First-principles data

Formula	Symmetry	Case	Method	Remark	Surface formation energy [J m-2]
(001)-oriented Nb2Co7 surface	C2/m	17.5 Å thick film	DFT (r2SCAN)	doubtful	2.57